Computed values

1. O6RuSbZn [P42nm, No. 102]: r²SCAN vibrational free energy (50 K) 70 meV/atom, vibrational free energy (100 K) 69 meV/atom, vibrational free energy (200 K) 61 meV/atom, vibrational free energy (298 K) 47 meV/atom, vibrational free energy (600 K) -34 meV/atom, vibrational free energy (1000 K) -195 meV/atom